Relaxed structures from a DFT study of these cases:
- an N vacancy with added 2 H near the interface of pseudomorphic Al0.25Ga0.75N on GaN(0001)
- an N vacancy near the interface of pseudomorphic Al0.25Ga0.75N on GaN(0001)

They can include metastable forms and reference structures, such as a clean host or a free molecule. Learned potentials proposed many of the starting structures, and made any amorphous part.

A periodic cell (Al20Ga140H2N159, charge +3), relaxed in r2SCAN:
321
Lattice="12.7344 0 0 0 11.0283 0 0 0 25.7721" pbc="T T T"
N 3.181 1.84 0.681
N 6.366 1.84 0.716
N 9.549 1.838 0.676
N 12.732 1.842 0.728
N 1.587 4.594 0.731
N 4.773 4.594 0.724
N 7.956 4.594 0.719
N 11.144 4.593 0.728
N -0.001 7.35 0.681
N 3.18 7.353 0.724
N 6.365 7.353 0.671
N 9.549 7.354 0.719
N 1.592 10.11 0.721
N 4.773 10.108 0.717
N 7.958 10.108 0.715
N 11.139 10.109 0.719
Ga 1.595 0.921 1.335
Ga 4.771 0.92 1.331
Ga 7.96 0.92 1.33
Ga 11.134 0.921 1.334
Ga 3.181 3.671 1.34
Ga 6.366 3.674 1.342
Ga 9.547 3.67 1.334
Ga 1.586 6.435 1.34
Ga 4.781 6.437 1.331
Ga 7.95 6.437 1.33
Ga 11.143 6.437 1.334
Ga 3.184 9.192 1.343
Ga 6.366 9.184 1.332
Ga 9.546 9.191 1.342
Ga 12.732 9.186 1.329
Ga 12.732 3.676 1.355
N 1.588 0.917 3.302
N 4.772 0.917 3.292
N 7.954 0.918 3.291
N 11.136 0.918 3.3
N 3.176 3.675 3.314
N 6.362 3.673 3.299
N 9.545 3.674 3.3
N 12.73 3.675 3.33
N 1.587 6.429 3.315
N 4.776 6.434 3.294
N 7.95 6.434 3.291
N 11.137 6.433 3.301
N 3.182 9.19 3.301
N 6.363 9.187 3.293
N 9.544 9.19 3.298
N 12.73 9.188 3.291
Ga 3.186 1.828 3.911
Ga 6.364 1.835 3.916
Ga 9.54 1.834 3.913
Ga 12.728 1.827 3.915
Ga 1.589 4.594 3.928
Ga 4.779 4.599 3.91
Ga 7.949 4.598 3.911
Ga 11.128 4.597 3.915
Ga 3.189 7.355 3.91
Ga 6.365 7.354 3.921
Ga 9.538 7.354 3.912
Ga 12.725 7.357 3.91
Ga 1.588 10.102 3.912
Ga 4.776 10.108 3.917
Ga 7.952 10.109 3.916
Ga 11.135 10.103 3.911
N 3.187 1.823 5.877
N 6.361 1.837 5.882
N 9.536 1.832 5.875
N 12.726 1.824 5.907
N 4.778 4.599 5.879
N 7.944 4.598 5.876
N 11.125 4.596 5.906
N 3.189 7.355 5.88
N 6.361 7.351 5.885
N 9.535 7.352 5.876
N 12.722 7.362 5.878
N 1.588 10.098 5.879
N 4.774 10.106 5.883
N 7.95 10.107 5.881
N 11.133 10.098 5.876
N 1.581 4.59 5.962
Ga 1.604 0.899 6.485
Ga 4.783 0.907 6.507
Ga 7.945 0.911 6.505
Ga 11.11 0.898 6.484
Ga 3.223 3.647 6.462
Ga 6.365 3.671 6.505
Ga 9.514 3.663 6.484
Ga 12.692 3.653 6.453
Ga 4.777 6.434 6.507
Ga 7.949 6.432 6.506
Ga 1.587 6.484 6.462
Ga 11.126 6.456 6.485
Ga 3.187 9.194 6.506
Ga 6.364 9.187 6.508
Ga 9.535 9.188 6.503
Ga 12.725 9.2 6.505
N 1.614 0.891 8.45
N 11.106 0.892 8.447
N 9.507 3.661 8.447
N 11.127 6.468 8.449
N 4.772 0.914 8.472
N 7.946 0.915 8.47
N 3.202 3.656 8.47
N 6.351 3.67 8.473
N 4.77 6.428 8.474
N 7.95 6.428 8.472
N 1.585 6.463 8.471
N 3.186 9.183 8.475
N 6.362 9.186 8.472
N 9.534 9.189 8.47
N 12.729 9.193 8.473
N 12.703 3.66 8.636
Ga 1.616 4.611 8.686
Ga 12.726 1.695 9.017
Ga 11.012 4.662 9.017
Ga 3.19 1.812 9.102
Ga 6.362 1.832 9.104
Ga 9.529 1.828 9.094
Ga 4.788 4.604 9.106
Ga 7.929 4.596 9.101
Ga 3.204 7.359 9.106
Ga 6.365 7.355 9.103
Ga 9.522 7.367 9.104
Ga 12.713 7.367 9.101
Ga 1.597 10.085 9.105
Ga 4.781 10.106 9.103
Ga 7.946 10.11 9.104
Ga 11.121 10.088 9.101
Ga 12.654 3.632 10.915
N 12.727 1.769 11.012
N 11.079 4.626 11.011
N 3.185 1.833 11.06
N 6.365 1.836 11.066
N 9.549 1.839 11.053
N 4.773 4.602 11.067
N 7.956 4.598 11.063
N 9.552 7.348 11.066
N 3.189 7.351 11.068
N 6.367 7.351 11.062
N 12.73 7.359 11.059
N 1.59 10.113 11.069
N 4.781 10.109 11.064
N 7.955 10.11 11.065
N 11.137 10.107 11.063
N 1.537 4.566 11.383
Ga 1.601 0.918 11.702
Ga 4.788 0.907 11.71
Ga 7.955 0.914 11.705
Ga 11.117 0.908 11.696
Ga 3.266 3.629 11.72
Ga 6.378 3.671 11.693
Ga 9.528 3.664 11.695
Ga 4.788 6.441 11.716
Ga 7.956 6.435 11.705
Ga 11.141 6.446 11.701
Ga 1.593 6.531 11.719
Ga 3.193 9.206 11.694
Ga 6.371 9.188 11.708
Ga 9.542 9.189 11.694
Ga 12.726 9.207 11.707
H 1.256 4.404 12.357
N 6.384 3.674 13.639
N 3.186 9.214 13.64
N 9.56 9.189 13.64
N 4.742 0.948 13.667
N 7.997 0.939 13.663
N 1.613 0.974 13.661
N 11.118 0.95 13.656
N 3.202 3.645 13.685
N 9.571 3.638 13.655
N 11.202 6.428 13.66
N 1.573 6.47 13.685
N 4.813 6.458 13.674
N 7.939 6.451 13.665
N 0.005 9.156 13.666
N 6.372 9.16 13.666
H 12.604 3.6 13.883
Ga 12.723 1.736 14.345
Al 3.195 1.835 14.306
Ga 6.375 1.835 14.299
Al 9.546 1.835 14.285
Ga 4.839 4.611 14.315
Ga 7.959 4.604 14.299
Ga 11.05 4.64 14.344
Al 0.002 7.365 14.305
Ga 3.229 7.405 14.315
Al 6.382 7.364 14.284
Ga 9.546 7.361 14.297
Ga 1.594 10.108 14.302
Ga 4.791 10.122 14.3
Ga 7.963 10.111 14.296
Ga 11.14 10.097 14.299
Ga 1.858 4.751 14.453
N 3.189 1.843 16.181
N 9.558 1.843 16.166
N 0.006 1.886 16.246
N 6.374 1.878 16.244
N 7.941 4.58 16.241
N 11.187 4.58 16.245
N 0.007 7.36 16.18
N 6.376 7.355 16.169
N 9.563 7.389 16.24
N 1.627 10.103 16.243
N 4.752 10.097 16.244
N 7.997 10.094 16.241
N 11.118 10.101 16.241
N 1.578 4.59 16.287
N 4.816 4.583 16.253
N 3.191 7.397 16.253
Ga 1.615 0.924 16.883
Ga 4.784 0.922 16.872
Ga 7.968 0.922 16.865
Ga 11.125 0.924 16.878
Al 0.003 3.68 16.876
Ga 3.224 3.652 16.907
Al 6.382 3.676 16.865
Ga 9.546 3.662 16.877
Ga 4.797 6.447 16.878
Ga 7.96 6.442 16.867
Ga 1.589 6.483 16.907
Ga 11.155 6.455 16.881
Ga 0.003 9.198 16.874
Al 3.194 9.205 16.867
Ga 6.376 9.187 16.865
Al 9.554 9.195 16.858
N 0.008 3.682 18.744
N 6.374 3.681 18.744
N 3.187 9.197 18.745
N 9.557 9.194 18.739
N 1.628 0.944 18.817
N 4.748 0.943 18.813
N 7.998 0.943 18.808
N 11.116 0.944 18.812
N 3.192 3.642 18.83
N 9.559 3.643 18.812
N 1.565 6.46 18.83
N 4.813 6.457 18.816
N 7.933 6.456 18.809
N 11.182 6.455 18.815
N 0.005 9.158 18.814
N 6.372 9.156 18.809
Ga 0.004 1.849 19.438
Al 3.191 1.837 19.438
Ga 6.374 1.848 19.431
Al 9.554 1.841 19.429
Ga 1.591 4.596 19.443
Ga 4.795 4.599 19.44
Ga 7.958 4.597 19.432
Ga 11.153 4.596 19.437
Al 0.002 7.36 19.438
Ga 3.195 7.369 19.441
Al 6.375 7.358 19.427
Ga 9.553 7.365 19.431
Ga 1.602 10.109 19.437
Ga 4.777 10.11 19.431
Ga 7.97 10.109 19.427
Ga 11.139 10.109 19.433
N 3.186 1.84 21.314
N 9.555 1.841 21.308
N 0.002 7.356 21.314
N 6.371 7.355 21.307
N 0.003 1.88 21.381
N 6.371 1.879 21.377
N 1.562 4.579 21.384
N 4.812 4.58 21.383
N 7.93 4.579 21.377
N 11.18 4.579 21.38
N 3.187 7.394 21.383
N 9.555 7.393 21.377
N 1.627 10.094 21.381
N 4.745 10.093 21.378
N 7.995 10.093 21.374
N 11.113 10.094 21.378
Ga 1.601 0.926 21.993
Ga 4.773 0.925 21.989
Ga 7.969 0.925 21.986
Ga 11.138 0.926 21.99
Al 0.003 3.679 21.994
Ga 3.187 3.671 21.993
Al 6.371 3.678 21.989
Ga 9.553 3.671 21.989
Ga 1.588 6.441 21.993
Ga 4.787 6.441 21.991
Ga 7.955 6.44 21.987
Ga 11.151 6.44 21.992
Ga 0.002 9.187 21.992
Al 3.187 9.194 21.991
Ga 6.371 9.185 21.985
Al 9.553 9.193 21.986
N 1.626 0.942 23.944
N 4.74 0.941 23.94
N 7.995 0.941 23.937
N 11.109 0.942 23.941
N 3.183 3.638 23.944
N 9.552 3.638 23.94
N 0.001 3.678 23.882
N 6.368 3.678 23.877
N 1.558 6.454 23.944
N 4.81 6.455 23.942
N 7.925 6.455 23.937
N 11.178 6.454 23.942
N 0 9.151 23.942
N 3.184 9.192 23.878
N 6.368 9.152 23.935
N 9.552 9.192 23.874
Ga 0 1.845 24.544
Ga 6.368 1.843 24.536
Al 9.551 1.839 24.548
Ga 1.588 4.594 24.545
Ga 4.78 4.594 24.541
Ga 7.956 4.595 24.538
Ga 11.147 4.594 24.543
Ga 3.184 7.358 24.541
Al 6.368 7.354 24.546
Ga 9.551 7.358 24.538
Ga 1.596 10.109 24.54
Ga 4.773 10.108 24.537
Ga 7.963 10.108 24.535
Ga 11.138 10.109 24.538
Al 3.184 1.84 24.552
Al 0 7.353 24.551

A periodic cell (Al20Ga140H2N159, net moment 1 μB), relaxed in r2SCAN:
321
Lattice="12.7344 0 0 0 11.0283 0 0 0 25.7721" pbc="T T T"
N 3.182 1.837 0.667
N 6.366 1.839 0.713
N 9.549 1.837 0.668
N 12.732 1.839 0.713
N 1.588 4.593 0.713
N 4.776 4.593 0.713
N 7.956 4.593 0.713
N 11.142 4.593 0.713
N 3.182 7.353 0.712
N 6.366 7.352 0.668
N 9.549 7.353 0.714
N 12.732 7.351 0.667
N 1.592 10.107 0.712
N 4.773 10.107 0.712
N 7.959 10.107 0.714
N 11.138 10.107 0.714
Ga 1.595 0.921 1.335
Ga 4.769 0.921 1.336
Ga 7.962 0.921 1.338
Ga 11.135 0.921 1.337
Ga 3.183 3.669 1.335
Ga 6.367 3.675 1.349
Ga 9.549 3.669 1.337
Ga 12.733 3.675 1.348
Ga 1.585 6.435 1.336
Ga 4.78 6.436 1.335
Ga 7.952 6.435 1.338
Ga 11.145 6.435 1.336
Ga 3.183 9.19 1.347
Ga 6.366 9.183 1.338
Ga 12.732 9.183 1.335
Ga 9.548 9.189 1.35
N 1.594 0.919 3.29
N 4.777 0.919 3.29
N 7.962 0.919 3.293
N 11.141 0.919 3.293
N 0.001 3.675 3.299
N 3.187 3.674 3.29
N 6.371 3.675 3.299
N 9.552 3.673 3.292
N 1.592 6.435 3.291
N 4.781 6.434 3.289
N 7.959 6.433 3.294
N 11.144 6.433 3.291
N 0 9.188 3.29
N 3.186 9.191 3.297
N 6.369 9.187 3.293
N 9.551 9.188 3.301
Ga 0.001 1.835 3.927
Ga 3.187 1.836 3.926
Ga 6.369 1.836 3.93
Ga 9.551 1.838 3.933
Ga 1.596 4.595 3.925
Ga 4.78 4.596 3.924
Ga 7.963 4.594 3.931
Ga 11.143 4.595 3.928
Ga 9.552 7.349 3.931
Ga -0.001 7.352 3.928
Ga 3.188 7.352 3.924
Ga 6.37 7.352 3.933
Ga 1.592 10.108 3.925
Ga 4.779 10.11 3.929
Ga 7.96 10.109 3.931
Ga 11.144 10.108 3.928
N 0.004 1.834 5.883
N 3.19 1.834 5.876
N 6.372 1.838 5.886
N 9.553 1.839 5.886
N 1.6 4.596 5.88
N 4.787 4.597 5.877
N 7.967 4.594 5.887
N 11.147 4.594 5.884
N 9.556 7.349 5.887
N 0 7.353 5.88
N 3.194 7.355 5.876
N 6.374 7.352 5.887
N 1.595 10.106 5.879
N 4.782 10.11 5.884
N 7.963 10.109 5.887
N 11.145 10.106 5.882
Ga 1.6 0.915 6.511
Ga 4.781 0.919 6.522
Ga 7.962 0.918 6.525
Ga 11.142 0.915 6.514
Ga 0.006 3.675 6.512
Ga 3.198 3.672 6.502
Ga 6.375 3.676 6.523
Ga 9.558 3.676 6.526
Ga 1.599 6.442 6.502
Ga 4.782 6.433 6.518
Ga 7.964 6.431 6.525
Ga 11.147 6.43 6.522
Ga 0.003 9.191 6.518
Ga 3.189 9.192 6.518
Ga 6.372 9.19 6.523
Ga 9.553 9.187 6.523
N 3.211 3.67 8.449
N 1.602 6.454 8.448
N 1.605 0.914 8.463
N 4.781 0.922 8.476
N 7.964 0.918 8.48
N 11.138 0.912 8.467
N 0.016 3.673 8.471
N 6.382 3.676 8.48
N 9.566 3.676 8.484
N 4.784 6.433 8.471
N 7.966 6.43 8.479
N 11.151 6.425 8.48
N 0.004 9.191 8.472
N 3.191 9.197 8.474
N 6.372 9.191 8.477
N 9.553 9.183 8.479
Ga 1.63 4.613 9.047
Ga 0.004 1.818 9.078
Ga 3.188 1.842 9.108
Ga 6.372 1.838 9.117
Ga 9.555 1.837 9.117
Ga 4.788 4.596 9.111
Ga 7.973 4.594 9.122
Ga 11.16 4.589 9.118
Ga 9.558 7.344 9.117
Ga 0.007 7.352 9.105
Ga 3.196 7.358 9.104
Ga 6.375 7.352 9.113
Ga 1.596 10.109 9.113
Ga 4.783 10.114 9.114
Ga 7.963 10.108 9.116
Ga 11.146 10.103 9.111
N 12.73 1.8 11.031
N 1.663 4.639 10.969
N 3.177 1.848 11.066
N 6.368 1.838 11.072
N 9.551 1.838 11.072
N 4.792 4.601 11.067
N 7.984 4.591 11.077
N 11.188 4.573 11.1
N 0.004 7.35 11.059
N 9.562 7.332 11.073
N 3.203 7.367 11.057
N 6.378 7.355 11.066
N 1.59 10.11 11.072
N 4.782 10.121 11.07
N 7.96 10.109 11.073
N 11.142 10.096 11.064
Ga 0.103 3.654 11.561
Ga 1.588 0.921 11.707
Ga 4.769 0.93 11.711
Ga 7.958 0.919 11.714
Ga 11.131 0.903 11.704
Ga 3.193 3.693 11.705
Ga 6.379 3.678 11.701
Ga 9.573 3.67 11.735
Ga 1.61 6.449 11.681
Ga 4.785 6.44 11.706
Ga 7.962 6.429 11.714
Ga 11.159 6.421 11.718
Ga -0.001 9.183 11.71
Ga 3.189 9.2 11.695
Ga 6.367 9.192 11.711
Ga 9.549 9.176 11.698
H 0.645 3.827 13.101
N 6.351 3.68 13.648
N 1.587 6.524 13.64
N 3.18 9.221 13.643
N 9.516 9.158 13.645
N 11.031 0.843 13.659
N 7.964 0.938 13.674
N 1.578 0.958 13.674
N 4.715 0.957 13.671
N 9.528 3.648 13.691
N 3.172 3.671 13.672
N 7.911 6.445 13.675
N 11.164 6.443 13.676
N 4.805 6.463 13.667
N 12.721 9.146 13.672
N 6.351 9.162 13.672
H 12.012 3.211 14.1
Ga 12.631 1.703 14.321
Ga 6.345 1.846 14.289
Al 9.527 1.833 14.28
Al 3.151 1.867 14.276
Ga 4.766 4.607 14.288
Ga 7.936 4.593 14.296
Ga 1.573 4.689 14.278
Al -0.001 7.342 14.277
Ga 9.528 7.336 14.295
Ga 3.198 7.386 14.284
Al 6.36 7.359 14.277
Ga 11.104 10.049 14.293
Ga 1.578 10.106 14.289
Ga 4.766 10.131 14.289
Ga 7.944 10.109 14.289
Ga 11.113 4.616 14.397
N 3.167 1.841 16.17
N 9.536 1.836 16.177
N 6.351 1.876 16.247
N 1.548 4.575 16.245
N 4.793 4.581 16.246
N 12.722 7.349 16.174
N 3.174 7.391 16.243
N 6.356 7.354 16.172
N 1.611 10.09 16.245
N 4.733 10.095 16.246
N 7.977 10.091 16.247
N 12.719 1.849 16.267
N 7.906 4.576 16.253
N 11.126 4.591 16.334
N 9.535 7.386 16.252
N 11.094 10.079 16.252
Ga 3.172 3.67 16.85
Al 12.713 3.673 16.841
Al 3.174 9.192 16.847
Ga 1.591 0.918 16.86
Ga 4.754 0.926 16.85
Ga 7.947 0.921 16.852
Ga 11.11 0.909 16.868
Al 6.348 3.677 16.851
Ga 9.513 3.661 16.881
Ga 1.574 6.44 16.854
Ga 4.77 6.439 16.852
Ga 7.937 6.434 16.857
Ga 11.133 6.453 16.881
Ga 6.354 9.184 16.851
Al 9.532 9.186 16.854
Ga 12.723 9.181 16.854
N 6.353 3.675 18.742
N 12.725 3.671 18.738
N 3.173 9.19 18.738
N 9.537 9.188 18.744
N 1.616 0.935 18.814
N 4.73 0.938 18.808
N 7.978 0.936 18.81
N 11.094 0.933 18.819
N 3.173 3.636 18.808
N 9.529 3.631 18.831
N 1.548 6.452 18.81
N 4.797 6.452 18.808
N 7.914 6.45 18.814
N 11.165 6.46 18.831
N 6.355 9.151 18.808
N 12.725 9.152 18.811
Al 3.174 1.838 19.414
Ga 6.354 1.844 19.415
Al 9.535 1.832 19.424
Ga 12.723 1.842 19.414
Ga 1.574 4.589 19.412
Ga 4.768 4.592 19.415
Ga 7.936 4.591 19.423
Ga 11.137 4.589 19.411
Ga 3.174 7.358 19.414
Al 6.355 7.352 19.414
Ga 9.536 7.359 19.424
Al 12.726 7.354 19.421
Ga 1.588 10.104 19.417
Ga 4.759 10.106 19.413
Ga 7.951 10.105 19.416
Ga 11.125 10.1 19.419
N 3.176 1.837 21.302
N 9.541 1.834 21.309
N 6.358 7.352 21.302
N 12.728 7.352 21.307
N 6.358 1.875 21.372
N 12.726 1.874 21.372
N 1.55 4.575 21.37
N 4.799 4.576 21.372
N 7.915 4.576 21.378
N 11.167 4.574 21.371
N 3.176 7.389 21.371
N 9.54 7.389 21.378
N 1.617 10.089 21.373
N 4.734 10.089 21.37
N 7.983 10.089 21.373
N 11.101 10.087 21.375
Ga 1.59 0.922 21.975
Ga 4.76 0.922 21.975
Ga 7.955 0.921 21.979
Ga 11.128 0.92 21.977
Ga 3.175 3.668 21.975
Al 6.357 3.675 21.978
Ga 9.542 3.667 21.976
Al 12.726 3.675 21.975
Ga 1.579 6.435 21.976
Ga 4.774 6.436 21.976
Ga 7.942 6.436 21.979
Ga 11.141 6.435 21.975
Al 3.176 9.189 21.976
Ga 6.358 9.182 21.976
Al 9.542 9.189 21.98
Ga 12.727 9.182 21.979
N 1.622 0.938 23.931
N 4.735 0.938 23.931
N 7.988 0.938 23.933
N 11.103 0.938 23.933
N 3.178 3.635 23.931
N 9.545 3.635 23.932
N 6.361 3.675 23.869
N 12.729 3.675 23.867
N 1.552 6.452 23.931
N 4.805 6.452 23.931
N 7.918 6.452 23.934
N 11.172 6.452 23.931
N 6.362 9.149 23.931
N 12.729 9.149 23.933
N 3.179 9.189 23.867
N 9.545 9.19 23.871
Al 3.179 1.837 24.541
Ga 6.362 1.841 24.534
Al 9.546 1.837 24.543
Ga 12.729 1.841 24.533
Ga 1.583 4.591 24.533
Ga 4.774 4.592 24.533
Ga 7.95 4.591 24.534
Ga 11.141 4.591 24.533
Ga 3.179 7.355 24.533
Al 6.362 7.351 24.543
Ga 9.546 7.355 24.534
Al 12.73 7.351 24.542
Ga 1.591 10.106 24.533
Ga 4.767 10.106 24.533
Ga 7.957 10.106 24.535
Ga 11.133 10.106 24.535

A periodic cell (Al20Ga140H2N159, charge -2, net moment 1 μB), relaxed in r2SCAN:
321
Lattice="12.7344 0 0 0 11.0283 0 0 0 25.7721" pbc="T T T"
N 3.183 1.839 0.661
N 6.366 1.841 0.708
N 9.549 1.839 0.661
N 12.733 1.84 0.707
N 1.589 4.594 0.707
N 4.777 4.595 0.708
N 7.956 4.595 0.707
N 11.143 4.594 0.706
N 3.183 7.354 0.708
N 6.366 7.353 0.663
N 9.549 7.354 0.708
N 12.733 7.352 0.661
N 1.593 10.108 0.707
N 4.773 10.109 0.708
N 7.959 10.109 0.709
N 11.139 10.108 0.709
Ga 1.596 0.923 1.333
Ga 4.77 0.922 1.335
Ga 7.963 0.923 1.336
Ga 11.135 0.923 1.335
Ga 3.183 3.671 1.334
Ga 6.367 3.676 1.348
Ga 9.549 3.671 1.335
Ga 12.733 3.676 1.346
Ga 1.585 6.436 1.334
Ga 4.78 6.437 1.335
Ga 7.953 6.436 1.337
Ga 11.146 6.436 1.334
Ga 3.183 9.191 1.346
Ga 6.366 9.185 1.337
Ga 9.548 9.19 1.348
Ga 12.733 9.184 1.333
N 1.594 0.919 3.286
N 4.775 0.919 3.288
N 7.96 0.919 3.289
N 11.139 0.919 3.288
N 0 3.675 3.295
N 3.185 3.674 3.287
N 6.369 3.675 3.297
N 9.55 3.674 3.288
N 1.59 6.434 3.288
N 4.779 6.433 3.288
N 7.957 6.432 3.291
N 11.143 6.432 3.287
N 0 9.186 3.285
N 3.186 9.189 3.295
N 6.367 9.187 3.29
N 9.549 9.187 3.297
Ga 0 1.835 3.927
Ga 3.185 1.837 3.929
Ga 6.367 1.836 3.933
Ga 9.548 1.839 3.933
Ga 1.594 4.594 3.928
Ga 4.777 4.595 3.93
Ga 7.961 4.594 3.934
Ga 11.141 4.594 3.929
Ga 9.551 7.348 3.933
Ga 3.186 7.351 3.928
Ga 6.368 7.351 3.936
Ga 12.733 7.35 3.931
Ga 1.591 10.107 3.925
Ga 4.777 10.11 3.932
Ga 7.958 10.109 3.932
Ga 11.142 10.106 3.926
N -0.001 1.832 5.88
N 3.187 1.836 5.877
N 6.367 1.837 5.887
N 9.546 1.839 5.883
N 1.595 4.594 5.88
N 4.78 4.594 5.882
N 7.962 4.592 5.888
N 11.143 4.592 5.882
N 9.551 7.346 5.886
N 12.731 7.348 5.882
N 3.188 7.351 5.88
N 6.369 7.351 5.888
N 1.592 10.103 5.875
N 4.777 10.11 5.885
N 7.958 10.108 5.885
N 11.14 10.101 5.877
Ga 1.597 0.912 6.511
Ga 4.775 0.919 6.529
Ga 7.957 0.918 6.529
Ga 11.135 0.911 6.51
Ga 0.001 3.673 6.518
Ga 3.189 3.673 6.517
Ga 6.369 3.675 6.531
Ga 9.554 3.675 6.532
Ga 1.594 6.435 6.515
Ga 4.777 6.43 6.526
Ga 7.959 6.429 6.53
Ga 11.143 6.426 6.53
Ga 0 9.187 6.519
Ga 3.185 9.189 6.523
Ga 6.367 9.19 6.529
Ga 9.548 9.184 6.524
N 1.604 0.907 8.456
N 4.774 0.922 8.482
N 7.956 0.918 8.481
N 11.125 0.902 8.453
N 0.009 3.666 8.471
N 3.195 3.672 8.465
N 6.372 3.676 8.486
N 9.561 3.676 8.487
N 1.596 6.442 8.461
N 4.779 6.429 8.478
N 7.959 6.427 8.481
N 11.146 6.419 8.484
N 0.001 9.186 8.469
N 3.188 9.191 8.476
N 6.366 9.19 8.481
N 9.545 9.178 8.477
Ga 3.178 1.84 9.121
Ga 6.366 1.837 9.127
Ga 9.55 1.836 9.121
Ga 12.73 1.805 9.067
Ga 1.608 4.603 9.087
Ga 4.776 4.593 9.128
Ga 7.967 4.592 9.131
Ga 11.159 4.582 9.138
Ga 0.001 7.349 9.115
Ga 9.552 7.34 9.123
Ga 3.189 7.353 9.114
Ga 6.369 7.351 9.121
Ga 1.591 10.105 9.117
Ga 4.776 10.113 9.122
Ga 7.958 10.108 9.123
Ga 11.139 10.097 9.109
N 12.716 1.765 10.986
N 1.624 4.629 11.02
N 3.164 1.848 11.075
N 6.361 1.841 11.08
N 9.548 1.841 11.069
N 4.772 4.597 11.082
N 7.975 4.593 11.082
N 11.193 4.568 11.115
N 9.553 7.331 11.072
N 3.195 7.361 11.061
N 6.369 7.357 11.072
N 12.733 7.351 11.059
N 1.589 10.101 11.07
N 4.776 10.124 11.076
N 7.954 10.114 11.076
N 11.133 10.081 11.055
Ga 0.087 3.616 11.623
Ga 1.572 0.913 11.713
Ga 4.759 0.936 11.721
Ga 7.959 0.928 11.722
Ga 11.128 0.889 11.691
Ga 3.165 3.692 11.742
Ga 6.369 3.683 11.715
Ga 4.776 6.438 11.716
Ga 7.957 6.43 11.722
Ga 11.155 6.426 11.738
Ga 1.597 6.454 11.709
Ga 3.186 9.195 11.705
Ga 6.363 9.197 11.719
Ga 9.542 9.173 11.704
Ga 12.729 9.182 11.713
Ga 9.574 3.677 11.754
H 0.566 3.066 13.057
N 11.041 0.821 13.637
N 1.593 6.577 13.647
N 3.202 9.219 13.65
N 9.501 9.178 13.648
N 1.609 0.902 13.682
N 4.72 0.976 13.68
N 7.981 0.968 13.681
N 3.087 3.69 13.694
N 6.341 3.7 13.659
N 9.576 3.687 13.691
N 4.805 6.464 13.674
N 7.904 6.457 13.678
N 11.139 6.538 13.675
N 6.354 9.174 13.68
N 12.726 9.169 13.673
Ga 12.663 1.696 14.296
Al 3.135 1.879 14.277
Ga 6.355 1.865 14.287
Al 9.577 1.871 14.267
H 11.839 3.057 14.292
Ga 4.716 4.606 14.287
Ga 7.969 4.599 14.285
Ga 1.318 4.707 14.256
Ga 3.199 7.383 14.289
Al 6.357 7.364 14.278
Ga 9.518 7.354 14.296
Al 12.73 7.375 14.27
Ga 1.595 10.091 14.295
Ga 4.769 10.146 14.29
Ga 7.948 10.136 14.287
Ga 11.103 10.053 14.286
Ga 11.363 4.67 14.354
N 3.177 1.845 16.176
N 9.558 1.848 16.171
N 6.363 1.885 16.249
N 4.796 4.586 16.248
N 6.36 7.363 16.175
N 12.729 7.363 16.174
N 7.983 10.105 16.249
N 0.017 1.838 16.283
N 1.554 4.587 16.275
N 7.916 4.585 16.25
N 11.154 4.612 16.332
N 3.184 7.397 16.253
N 9.535 7.399 16.259
N 1.624 10.084 16.256
N 4.74 10.105 16.251
N 11.101 10.084 16.252
Ga 4.764 0.938 16.845
Ga 7.967 0.939 16.84
Ga 3.164 3.685 16.835
Al 6.357 3.688 16.838
Ga 9.547 3.685 16.843
Al 12.726 3.675 16.84
Ga 1.58 6.44 16.847
Ga 4.774 6.441 16.847
Ga 7.944 6.44 16.85
Al 3.184 9.193 16.849
Ga 6.362 9.195 16.846
Al 9.538 9.196 16.85
Ga 1.607 0.914 16.864
Ga 11.133 0.918 16.855
Ga 11.139 6.458 16.869
Ga 12.73 9.186 16.851
N 6.361 3.683 18.736
N 12.731 3.671 18.747
N 3.183 9.194 18.743
N 9.543 9.197 18.744
N 1.631 0.935 18.824
N 4.741 0.944 18.808
N 7.988 0.945 18.805
N 11.102 0.938 18.816
N 3.182 3.64 18.81
N 9.54 3.639 18.815
N 1.554 6.462 18.814
N 4.805 6.457 18.809
N 7.92 6.457 18.812
N 11.171 6.47 18.83
N 6.363 9.158 18.808
N 12.731 9.159 18.814
Ga -0.001 1.844 19.407
Al 3.184 1.844 19.41
Al 9.546 1.843 19.409
Ga 6.365 1.852 19.404
Ga 1.582 4.594 19.399
Ga 4.774 4.595 19.405
Ga 7.948 4.595 19.408
Ga 11.143 4.596 19.397
Ga 3.18 7.361 19.409
Al 6.362 7.357 19.407
Ga 9.543 7.365 19.415
Al 12.732 7.36 19.416
Ga 1.597 10.107 19.415
Ga 4.767 10.113 19.408
Ga 7.959 10.115 19.407
Ga 11.132 10.108 19.412
N 3.183 1.842 21.301
N 9.547 1.84 21.3
N 6.364 7.357 21.298
N 12.733 7.357 21.305
N 6.365 1.881 21.366
N 12.732 1.876 21.37
N 1.556 4.579 21.366
N 4.806 4.58 21.368
N 7.921 4.58 21.369
N 11.172 4.579 21.365
N 3.182 7.394 21.37
N 9.545 7.395 21.374
N 1.623 10.091 21.374
N 4.74 10.094 21.369
N 7.988 10.095 21.368
N 11.106 10.092 21.372
Ga 1.597 0.926 21.969
Ga 4.768 0.927 21.97
Ga 7.962 0.927 21.97
Ga 11.133 0.925 21.97
Ga 3.18 3.673 21.968
Al 6.364 3.68 21.97
Ga 9.548 3.673 21.966
Al 12.731 3.679 21.965
Ga 1.584 6.438 21.969
Ga 4.779 6.44 21.969
Ga 7.948 6.44 21.971
Ga 11.146 6.439 21.967
Al 3.182 9.193 21.972
Ga 6.364 9.186 21.97
Al 9.546 9.194 21.973
Ga 12.731 9.186 21.974
N 1.626 0.941 23.927
N 4.739 0.941 23.926
N 7.992 0.941 23.926
N 11.105 0.941 23.927
N 3.182 3.638 23.925
N 9.548 3.637 23.925
N 6.365 3.678 23.862
N 12.732 3.678 23.86
N 1.555 6.455 23.926
N 4.809 6.455 23.926
N 7.921 6.455 23.927
N 11.175 6.455 23.925
N 3.183 9.192 23.864
N 6.365 9.151 23.926
N 9.548 9.193 23.864
N 12.732 9.152 23.929
Al 3.182 1.84 24.537
Ga 6.366 1.845 24.529
Al 9.549 1.84 24.537
Ga 12.733 1.845 24.527
Ga 1.586 4.594 24.528
Ga 4.778 4.595 24.529
Ga 7.953 4.594 24.529
Ga 11.144 4.594 24.527
Ga 3.182 7.358 24.529
Al 6.365 7.354 24.538
Ga 9.549 7.358 24.529
Al 12.732 7.353 24.537
Ga 1.594 10.109 24.529
Ga 4.77 10.109 24.529
Ga 7.96 10.109 24.53
Ga 11.136 10.109 24.53
